rhombohedral WNb3C3 (No. 160) | MACE-MPA-0 (machine-learned potential) | lowest optical phonon at the zone centre (negative if imaginary): 65.98 cm⁻¹
orthorhombic Cu2Ag3 (No. 71) | r²SCAN | energy of formation: 0.11 eV per atom